clean molybdenum (110) surface, reaction Hf(OiPr)4 → C12H27HfO4* + H* (by C-H scission; Hf(OiPr)4 = tetraisopropoxohafnium), 1.54 nm² cell, gas at 10 Pa by transition-state theory on optB88-vdW//r2SCAN+rVV10 (remark: r2SCAN+rVV10 missed its lab check on sticking probabilities; with estimated vibrations) -> log10 of the net rate per site in s⁻¹ at 150 °C, ignoring competing reactions 4.1, log10 of the net rate per site in s⁻¹ at 250 °C, ignoring competing reactions 4.1, log10 of the net rate per site in s⁻¹ at 350 °C, ignoring competing reactions 4.0, log10 of the net rate per site in s⁻¹ at 450 °C, ignoring competing reactions 4.0
isolated slab with 6 metal-atom layers built from bulk ferroelectric Pca21 Hf₀.₅Zr₀.₅O₂ in the (001) orientation, polar axis c, Hf and Zr in alternate planes, with 1 × (Cl⁻ added on the positive face and H⁺ added on the negative face) per 26 Å² cell by r2SCAN on r2SCAN+rVV10 geometries (remark: not checked against measurements; rough, as the bare film leaves this phase) -> reaction energy relative to the bare film per pair of charges added to the surfaces, with uptake of HCl (negative if favorable) -1.357 eV
the fcc Ir(111) / 6.9 Cl atoms per nm² / fcc Ir(111) junction, listed from the bottom up, close-packed rows parallel, the two leads aligned by PBEsol (remark: the same calculation in r2SCAN missed its lab check; an idealized interface) -> work of separation for the easiest cleavage plane 1.82 J/m²
amorphous SiO₂ surface with an OH density of 4.1 nm⁻², reaction butanal → C4H8O* (in which the surface's O-Si bond parts), 1.45 nm² cell by optB88-vdW//r2SCAN+rVV10 (remark: r2SCAN+rVV10 missed its lab check on barriers; one patch of a glass that a learned potential made; the slab has a lower form) -> ΔE‡ (from the adsorbed state) 1.96 eV, ΔE‡ relative to the separated reactants 0.60 eV
Si(100)-(2×1), with one H on each dimer atom, MoCl5 adsorbed on a full inhibitor layer of butylphosphonic acid (bound by BuPO3H2 + H* → PC4H10O3* + H2; 5.1 per nm²), less one molecule per cell,, 1.18 nm² cell by transition-state theory on rev-vdW-DF2//r2SCAN+rVV10 (remark: not checked against measurements; with estimated vibrations) -> Arrhenius activation energy of molecular desorption at 400 °C 0.49 eV, base-10 logarithm of the rate constant for desorption of the intact molecule in s⁻¹ at 250 °C 11.8, base-10 logarithm of the rate constant for desorption of the intact molecule in s⁻¹ at 400 °C 12.9
MoSi₂ (I4/mmm), isolated 1.81 nm thick (110) slab, 8 atomic layers, with 5.6 F atoms/nm² adsorbed in an ordered layer on the top face by r²SCAN -> relaxed d_1,2 (top layer = 1) 2.282 Å, relaxed d_2,3 (top layer = 1) 2.266 Å, relaxed d_3,4 (top layer = 1) 2.263 Å
tetragonal GeO₂, Ru_{Ge}, in its lowest form at each charge by HSE06 (remark: not checked against measurements) -> relaxation volume (charge state -1, electron reservoir at the VBM) 5.8 Å^3, defect relaxation volume in charge state -1 at EF = E_CBM -2.6 Å^3
gaseous Ga(SMe)3, name: tris(methanethiolato)gallium by ωB97X-D3(BJ) -> net atomic charge of gallium in the Hirshfeld scheme 0.36 e, Hirshfeld charge on each methanethiolato ligand -0.12 e